At the r²SCAN+rVV10 level, TlNdTe2 (No. 166) shows an average Tl vibrational frequency ωav of 43 cm^-1, an average Nd vibrational frequency ωav of 97 cm^-1 and an average Te vibrational frequency ωav of 91 cm^-1.
According to r2SCAN meta-GGA, CuBS2 (No. 4) has an average Cu vibrational frequency ωav of 127 cm^-1, an average B vibrational frequency ωav of 581 cm^-1 and an average S vibrational frequency ωav of 300 cm^-1.